First-principles data

1. an extra Ga atom in amorphous Ru46W28N26, relaxed from the largest voids, mean over sites: r2SCAN (remark: this method missed its lab check; a learned potential made the glass; the glass settled further at some sites; an estimate, as the glass settled further at some sites; single hops understate the barrier to diffusion) solution energy at the easiest hop's saddle (against bulk Ga) 1.26 eV
2. single interstitial V atom in a-TaC, relaxed from the largest voids, mean over sites: PBEsol on r²SCAN geometries (remark: the same calculation in r2SCAN missed its lab check; a learned potential made the glass; an estimate, as the glass settled further at some sites; the glass settled further at some sites; single hops understate the barrier to diffusion) solution energy at the easiest hop's saddle (against bulk V) 0.18 eV